DFT results

| Compound | Case | Method | Remark | Result |
|---|---|---|---|---|
| EtI adsorbed on bare RuO2(110) | coverage 0.85 per nm², intact | rev-vdW-DF2 | the same calculation in r2SCAN+rVV10 missed its lab check | adsorption energy (negative if bound) -1.32 eV |
| gas-phase reaction MoO2Br2 + cyclo[OSiH2OSiH2] → MoO2(OSiH2OSiH2Br)Br | second reactant: a molecular model of a siloxane ring of two Si; surface modeled: silica | transition-state theory with Eckart tunneling on PW6B95-D3(BJ)//ωB97X-D3(BJ) | not checked against measurements; overstated, as the saddle lies below the reactants | log10 of the rate constant in cm³ molecule⁻¹ s⁻¹ (100 °C, high-pressure limit) -14.7; log10 of the rate constant in cm³ molecule⁻¹ s⁻¹ (200 °C, high-pressure limit) -14.7; log10 of the rate constant in cm³ molecule⁻¹ s⁻¹ (300 °C, high-pressure limit) -14.7; log10 of the rate constant in cm³ molecule⁻¹ s⁻¹ (400 °C, high-pressure limit) -14.7 |
| gaseous P(iPr)Cl2 | name: dichloro(isopropyl)phosphine | CCSD(T)//ωB97X-D3(BJ) | - | vertical ionization energy 9.46 eV |
| aqueous cleavage of the Si-Si bond of Si(OSiH3)(SiH3)2-SiH3 (a cluster model of silicon under its native oxide) by HF | plus 3 explicit H2O, etchant conc. 1 M, proceeding associatively | PBE0-D3(BJ)/SMD//B3LYP-D4 | this method missed its lab check | Gibbs energy barrier at 25 °C (largest rise from the reactants or any minimum reached first) 102.9 kJ/mol; log10 of the Eyring rate per bond in s⁻¹ (25 °C, 1 mol/L of etchant) -5.2 |
| monoclinic (P21/c) ZrO2 with Zn on 3.12% of the cation sites and compensating vacancies on 1.56% of the O sites | stress-free, one quasi-random Zr31ZnO63 cell | r²SCAN+rVV10 | not checked against measurements | energy relative to the polar Pca21 phase -34.7 meV per formula unit |
| bond-switching model of amorphous SiO$_{2}$ at normal density | reaction Si-O + NH3 → Si-NH2 + H-O of one molecule with one Si-O bond, attack on Si bonded to 4 O, cleaving one 1.64 Å bond to O that bridges 2 Si at 143°, site chosen for low product energy | PBE0-D3(BJ) on r²SCAN+rVV10 geometries | barely checked against measurements; the glass is a bond-switching model; probably about 0.2 eV too low, to judge by coupled cluster on molecules | transition-state energy (relative to the free gas and the empty glass) 0.67 eV; activation barrier (from the molecule's lowest state beside the bond) 1.08 eV |
| asymmetric 33.6° grain boundary (-2 -13 5)/(-3 -3 2) (Σ33) in bcc Mo | - | RPBE | not checked against measurements | grain boundary energy 1.85 J/m² |
| Mo-substituted orthorhombic Pca2_1 ZrO$_{2}$ (Mo on 6.25% of cation sites) compensated by vacancies on 3.12% of cation sites | zero stress, single Zr$_{29}$Mo$_{2}$O$_{64}$ SQS, single domain, axis 1 ∥ long axis, axis 3 ∥ P (fluorite reference) | DFT-HSE06 | not checked against measurements | elastic constant C44 71 GPa; elastic constant C55 59 GPa; elastic constant C66 94 GPa |
| Al_Ni at the NiAl(110)//Ru(0001) CSL interface | 0.93 nm² per antisite atom, 8:15 coincidence of surface unit cells, 30° in-plane rotation, strain in Ru of -0.2% and -2.2% | DFT-r2SCAN | not checked against measurements; an idealized interface, with no sites tried inside the Ru | segregation energy from a substitutional site in bulk NiAl (negative if bound) (most stable site) -1.45 eV |
| (001)-oriented monoclinic HfO$_{2}$ on amorphous SiO$_{2}$ | O atom (bonded to 1 H at 0.98 Å and 3 Hf at 2.13 to 2.55 Å; bonded to the added H; 3.1 Å into the monoclinic HfO2 from the interface) at an O vacancy with added 2 H (charge +4; 1.6 Å into the monoclinic HfO2 from the interface) in a stack | PBEsol ΔSCF on HSE06 geometries | atoms' shifts narrowly missed their lab check; one small model of the interface; the passivant doesn't stay bonded at the defect | core-level O 1s binding-energy shift (relative to the mean line inside the monoclinic HfO2 without the defect) 3.20 eV; initial-state part of the O 1s shift (relative to the mean line inside the monoclinic HfO2 without the defect) 2.61 eV; final-state (screening) part of the O 1s shift (relative to the mean line inside the monoclinic HfO2 without the defect) 0.59 eV |
| antipolar orthorhombic Pbca Hf$_{0.5}$Zr$_{0.5}$O$_{2}$ with a titanium cation fraction of 25% | cell and ions relaxed to zero stress, single Hf$_{12}$Zr$_{12}$Ti$_{8}$O$_{64}$ SQS cell | r²SCAN+rVV10 | - | mean Bader charge of Ti 2.35 e; mean Bader charge of Hf 2.73 e; mean Bader charge of Zr 2.69 e; mean Bader charge of O -1.31 e |
| clean ($\bar{1}$11) facet of m-HfO$_{2}$ | reaction Hf* + 2 Zn(CH3)2(g) → [2 Zn in Hf's place]* + Hf(CH3)4(g) at a top Hf atom (originally bonded to 6 O), 1.31 nm² supercell | ωB97M-V//r²SCAN+rVV10 | not checked against measurements | reaction energy of the conversion 5.00 eV |